Calculated properties

a single gallium atom on the (100) face of iridium was studied in RPBE (remark: the same calculation in r2SCAN+rVV10 missed its lab check on barriers), where its lowest-barrier direction's hop activation energy equals 0.691 eV and its surface exchange barrier equals 1.317 eV. Within DFT-PBEsol, a single oxygen atom on the (111) face of gold (remark: the same calculation in r2SCAN+rVV10 missed its lab check on barriers) is found to have a lowest-barrier direction's hop activation energy of 0.503 eV. Within RPBE, Ti/NiAl(110) (single adatom, bare surface) (remark: the same calculation in r2SCAN+rVV10 missed its lab check on barriers) is found to have a lowest-barrier direction's hop activation energy of 0.383 eV and a hopping diffusion barrier E_hop along the next-easiest direction after the easiest of 0.591 eV. an individual ruthenium adatom on a two-monolayer pseudomorphic copper film on Mo(110) was studied in DFT-PBEsol (remark: not checked against measurements; the adatom is metastable, as it's lower once it enters or rearranges the surface; it may sink or react before it hops; the adatom is partly embedded, or the surface buckles under it; probably depends on the cell's size; functionals disagree on its spin; the added element's arrangement is assumed), where its lowest-barrier direction's hop activation energy equals 0.409 eV. the Mo monomer on Cu(100) with a quarter of the first-layer atoms replaced by W was studied in r2SCAN+rVV10 (remark: not checked against measurements; the adatom is metastable, as it's lower once it enters or rearranges the surface; it may sink or react before it hops; the adatom is partly embedded, or the surface buckles under it; probably depends on the cell's size; the added element's arrangement is assumed), where its lowest-barrier direction's hop activation energy equals 0.775 eV. Within rev-vdW-DF2, atomic Re on a single SnS2 sheet (1T polytype, isolated adatom) (remark: the same calculation in r2SCAN+rVV10 missed its lab check on barriers; the adatom is metastable, as it's lower once it enters or rearranges the surface; it may sink or react before it hops) is found to have a lowest-barrier direction's hop activation energy of 2.160 eV. Al/TiC(100) (single adatom, bare surface) was studied in r2SCAN+rVV10 (remark: this method missed its lab check on barriers), where its lowest-barrier direction's hop activation energy equals 0.527 eV. a single Fe adatom on bare CoSi2(111), ending in a Si-Co-Si trilayer was studied in RPBE (remark: the same calculation in r2SCAN+rVV10 missed its lab check on barriers), where its lowest-barrier direction's hop activation energy equals 1.698 eV. Within DFT-PBEsol, a single fluorine atom on the (100) face of silver (remark: the same calculation in r2SCAN+rVV10 missed its lab check on barriers) is found to have a lowest-barrier direction's hop activation energy of 0.129 eV. an isolated Mg adatom on NH-terminated TiN(111) (1 ML NH on the sites of the next N layer) was studied in r2SCAN+rVV10 (remark: this method missed its lab check on barriers; an idealized termination), where its lowest-barrier direction's hop activation energy equals 0.605 eV. Within RPBE, a single cobalt atom on the (0001) face of rhenium (remark: the same calculation in r2SCAN+rVV10 missed its lab check on barriers) is found to have a lowest-barrier direction's hop activation energy of 0.259 eV. an isolated Pt atom on a MoS2 monolayer under 3% in-plane biaxial tensile strain was studied in HSE06//r2SCAN+rVV10 (remark: the same calculation in r2SCAN+rVV10 missed its lab check on barriers), where its lowest-barrier direction's hop activation energy equals 0.662 eV. Within DFT-PBEsol, an isolated Pt atom on a WS2 monolayer under 1.5% in-plane biaxial tensile strain (remark: the same calculation in r2SCAN+rVV10 missed its lab check on barriers) is found to have a lowest-barrier direction's hop activation energy of 0.800 eV. Ga/InAs(110) (single adatom, bare surface) was studied in rev-vdW-DF2 (remark: the same calculation in r2SCAN+rVV10 missed its lab check on barriers), where its lowest-barrier direction's hop activation energy equals 0.204 eV and its hopping diffusion barrier E_hop along the next-easiest direction after the easiest equals 0.479 eV. a single H adatom on the adsorbate-free W-terminated WC(0001) face was studied in RPBE (remark: the same calculation in r2SCAN+rVV10 missed its lab check on barriers), where its lowest-barrier direction's hop activation energy equals 0.352 eV. Within DFT-PBEsol, a single adatom of Zr on a one-layer-thick MoTe2 sheet (remark: the same calculation in r2SCAN+rVV10 missed its lab check on barriers; a closer site of lower spin may have been missed) is found to have a lowest-barrier direction's hop activation energy of 0.533 eV. a single palladium atom on the (111) face of rhodium was studied in r2SCAN+rVV10 (remark: this method missed its lab check on barriers; the slab's magnetism may be an artefact), where its lowest-barrier direction's hop activation energy equals 0.132 eV. an adsorbed Ta monomer on Ru(0001) stretched biaxially by 1.5% was studied in r2SCAN+rVV10 (remark: not checked against measurements), where its lowest-barrier direction's hop activation energy equals 0.540 eV. Within r2SCAN+rVV10, a single indium atom on the (100) face of tantalum (remark: this method missed its lab check on barriers) is found to have a lowest-barrier direction's hop activation energy of 0.950 eV. Within DFT-PBEsol, Pb/InP(110) (single adatom, bare surface) (remark: the same calculation in r2SCAN+rVV10 missed its lab check on barriers) is found to have a lowest-barrier direction's hop activation energy of 0.470 eV and a hopping diffusion barrier E_hop along the next-easiest direction after the easiest of 0.946 eV. Within r2SCAN+rVV10 in VASP, a single Na adatom on graphene (remark: this method missed its lab check on barriers) is found to have a lowest-barrier direction's hop activation energy of 0.171 eV. a single tantalum atom on the (211) face of tungsten was studied in RPBE (remark: the same calculation in r2SCAN+rVV10 missed its lab check on barriers), where its lowest-barrier direction's hop activation energy equals 0.684 eV, its hopping diffusion barrier E_hop along the next-easiest direction after the easiest equals 2.996 eV and its surface exchange barrier equals 1.911 eV. a single sodium adatom on the fluorine-terminated (111) surface of silicon (one fluorine atom per top-layer atom) was studied in DFT-PBEsol (remark: the same calculation in r2SCAN+rVV10 missed its lab check on barriers; an idealized termination), where its lowest-barrier direction's hop activation energy equals 0.185 eV. Within r2SCAN+rVV10, one Ga atom adsorbed on the Ta-terminated side of a clean θ-TaN(0001) slab (remark: this method missed its lab check on barriers; the slab's magnetism may be an artefact) is found to have a lowest-barrier direction's hop activation energy of 0.275 eV. a single hydrogen atom on the (110) face of vanadium was studied in RPBE (remark: the same calculation in r2SCAN+rVV10 missed its lab check on barriers; the slab's magnetism may be an artefact), where its lowest-barrier direction's hop activation energy equals 0.266 eV. one Y atom adsorbed on bare NiSi(010) (Pnma, b < a and b < c) was studied in rev-vdW-DF2 (remark: the same calculation in r2SCAN+rVV10 missed its lab check on barriers; the adatom is metastable, as it's lower once it enters or rearranges the surface; it may sink or react before it hops; the thin slab distorts; the surface is metastable, as it has a lower form), where its lowest-barrier direction's hop activation energy equals 1.300 eV. Within RPBE, a single gold atom on the (0001) face of zinc (remark: the same calculation in r2SCAN+rVV10 missed its lab check on barriers) is found to have a lowest-barrier direction's hop activation energy of 0.114 eV and a surface exchange barrier of 0.569 eV. Within rev-vdW-DF2, a single adatom of In on a one-layer-thick MoSe2 sheet (remark: the same calculation in r2SCAN+rVV10 missed its lab check on barriers; the program warned about an electronic state) is found to have a lowest-barrier direction's hop activation energy of 0.086 eV. the Cu monomer on Al(111) with a quarter of the first-layer atoms replaced by Si was studied in RPBE (remark: not checked against measurements; the adatom is metastable, as it's lower once it enters or rearranges the surface; it's partly embedded in the top layer; the added element's arrangement is assumed), where its lowest-barrier direction's hop activation energy equals 0.347 eV and its surface exchange barrier equals 0.089 eV. a single gallium atom on the (111) face of platinum was studied in DFT-PBEsol (remark: the same calculation in r2SCAN+rVV10 missed its lab check on barriers), where its lowest-barrier direction's hop activation energy equals 0.172 eV. a single manganese atom on the (0001) face of titanium was studied in DFT-PBEsol (remark: the same calculation in r2SCAN+rVV10 missed its lab check on barriers; a lower route may have been missed; the program warned about an electronic state; functionals disagree on its spin), where its lowest-barrier direction's hop activation energy equals 0.136 eV. a single zirconium atom on the (0001) face of osmium was studied in RPBE (remark: the same calculation in r2SCAN+rVV10 missed its lab check on barriers), where its lowest-barrier direction's hop activation energy equals 0.394 eV.